First-principles data

When Ca2MgF6 [P-3m1] is calculated with PET-MAD-S 1.6 (machine-learned potential), the energy of formation is -4.05 eV/atom.
When ordered Ta$_{0.5}$Nb$_{0.5}$P [Cm] is calculated with GGA-PBE, the energy of formation is -1.02 eV/atom.